Computed values

ReMoS2Te2 (P3m1, no. 156), (0001) in-plane biaxial strain of +1.6%, no out-of-plane cell relaxation | PBEsol | DOS near EF (about ±0.2 eV): 0.477 states/eV per atom
SrAg2 (Fd-3m, no. 227) | PBE | DOS near EF (about ±0.2 eV): 0.645 states/eV per atom